Calculated properties

1. amorphous InGaZnO4, O atom (bonded to 2 In, 1 Ga and 1 Zn at 1.94 to 2.28 Å), pristine structure from quench run 2: r²SCAN (remark: such values missed their lab check; a learned potential made the glass; the sign means little, as η is near 1) nuclear quadrupole coupling constant C_Q of ¹⁷O 2.00 MHz, EFG tensor asymmetry 0.92